Computed values

Task: estimate the DFT (r2SCAN) result for SnSi$_3$CGe$_3$ (Pm) (+3% (001) biaxial strain).
Answer: lattice constant a 6.823 Å, lattice constant b 3.893 Å, lattice constant c 6.669 Å, density 4.321 g/cm³, mean distance to the nearest neighbour 2.232 Å and shortest distance from Sn to its first shell of neighbours 2.263 Å

Q: What does MACE-MPA-0 (machine-learned potential) give for TiVO$_4$ (I$\bar{4}$m2) (+1.5% (001) biaxial strain)?
A: The volume is 11.7 Å³ per atom.

Q: What does DFT (r2SCAN) give for BaFI (P4/nmm) (constrained to the BaFBr lattice)?
A: The hole mass (harmonic mean over directions) is 0.801 m_e.

Q: What does DFT (r2SCAN) give for VMo$_3$Te$_2$S$_6$ (Pm) (uniaxial strain ∥ [100]: +1.6%, transverse dimensions constant)?
A: The density of states within about 0.4 eV of the Fermi level is 0.356 states/eV per atom.

Task: estimate the DFT-PBE result for V$_2$CuSi$_4$ (Cmcm).
Answer: volume 13.0 Å³ per atom

Q: What does DFT-PBEsol give for ordered Ge$_{0.25}$Sn$_{0.75}$O$_2$ (Pmmm)?
A: The formation energy is -1.41 eV per atom.

Task: estimate the DFT-PBE result for ZrSiGeC (R3m).
Answer: volume 18.9 Å³ per atom

Q: What does PW91 give for CaIn (Pm$\bar{3}$m) (uniaxially strained by -2% along [111])?
A: The density of states within about 0.2 eV of the Fermi level is 0.486 states/eV per atom, the mean Fermi velocity is 8.915 10⁵ m/s, the energy relative to the unstrained cell is 2.916 meV/atom and the uniaxial stress, positive in tension is -1.654 GPa.

Task: estimate the PBE+SOC result for rock-salt AgF (remark: doubtful).
Answer: density of states within about 0.2 eV of the Fermi level 0.184 states/eV per atom

Q: What does DFT (r2SCAN) give for Ba2CrSbO6 (Fm-3m)?
A: The largest spin moment on one atom is 2.830 μB.

Q: What does PBE+D3(BJ) give for ordered In$_{1.5}$Ga$_{0.5}$O$_3$ (R3) ([0001]–[11$\bar{2}$0] shear strain: +2.25%)?
A: The computed smallest direct gap is 1.250 eV.

Q: What does PBE+U give for NaRh$_3$Cr$_2$O$_8$ (R3m)?
A: The formation energy is -1.58 eV per atom.